Simulation summary

formula & case & method & remark & energy of the 0/-1 transition level relative to the valence-band edge of GaN [eV] \\
\hline
Fe on Ga's site with added H near the interface of Si3N4 on the polar faces of GaN & Ga-face GaN(0001)/Si3N4, interface no. 1, 3.2 Å on the GaN side & TASK & one site in one model; one charge is only metastable; its depth differs with its charge; not checked against measurements & 3.53 \\